Sb(0001) [R-3m] on Al(111) [Fm-3m]; r2SCAN+rVV10; work of separation 0.702 J/m^2; shortest nearest-neighbour distance across the interface 2.80 angstrom; work function difference (Sb minus Al) 0.0858 eV
Fm-3m CaF2(110) on P4/nmm ThOTe(001); r2SCAN+rVV10; work of separation 0.239 J/m^2; shortest nearest-neighbour distance across the interface 3.24 angstrom; interface dipole potential step ΔV -0.100 eV
C2/c Cu6Sn5(110) on R-3m RbSmS2(10-11); r2SCAN+rVV10 (remark: this method failed a lab check: work of separation); work of separation 0.686 J/m^2
Pnma YScO3(001) on R-3m Ba2NF(10-14); r2SCAN+rVV10; work of separation 0.900 J/m^2; shortest nearest-neighbour distance across the interface 2.26 angstrom; interface dipole potential step ΔV 1.74 eV
WO$_{3}$(001) [P4/nmm] on NdN(100) [Fm-3m]; r2SCAN+rVV10; work of separation 0.802 J/m^2; shortest nearest-neighbour distance across the interface 2.58 angstrom; interface dipole potential step ΔV 2.78 eV
Fm-3m TiN(100) on Pm-3m CsPbBr3(100); r2SCAN+rVV10 (remark: this method failed a lab check: work of separation); work of separation 0.640 J/m^2
ScAl$_{3}$(111) [Pm-3m] on LiNbO$_{2}$(0001) [P6$_{3}$/mmc]; r2SCAN+rVV10 (remark: this method failed a lab check: work of separation); work of separation 0.825 J/m^2
Fm-3m Al(100) on P4/mbm Ta3B2(111), fit 3; r2SCAN+rVV10; work of separation 3.76 J/m^2; shortest nearest-neighbour distance across the interface 2.18 angstrom; work function difference (Al minus Ta$_{3}$B$_{2}$) 0.0443 eV
Bi(0001) on Ti2N(111) (anti-rutile structure); r2SCAN+rVV10; work of separation 1.28 J/m^2; contact angle θ 0 deg; interface spacing 2.24 angstrom
SnO$_{2}$(100) [P4$_{2}$/mnm] on Si$_{3}$N$_{4}$(10-10) [P31c]; r2SCAN+rVV10; work of separation 4.53 J/m^2; shortest nearest-neighbour distance across the interface 1.60 angstrom; interface dipole potential step ΔV -0.952 eV
Pb(111) in contact with La-terminated X1 oxyorthosilicate-type La$_{2}$SiO$_{5}$(010); r2SCAN+rVV10 (remark: this method failed a lab check: a work of adhesion's change between two substrates); work of separation 0.530 J/m^2; work of adhesion (capped at twice the metal surface energy) 0.527 J/m^2; contact angle θ 82.4 deg
GaN(10-10) [P6$_{3}$mc] on NdNbO$_{4}$(110) [C2/c], coincidence cell 2; r2SCAN+rVV10; work of separation 1.42 J/m^2; shortest nearest-neighbour distance across the interface 1.89 angstrom; interface dipole potential step ΔV 1.89 eV